DFT results

Formula & Space group & System & Theory & Magnetization M [μB per atom] \\
\hline
CMn₂ & C2/m & moments aligned in the same direction & AM05 & 1.11 \\
ScFeC$_2$ & Amm2, no. 38 & - & SOGGA11 & 0.23 \\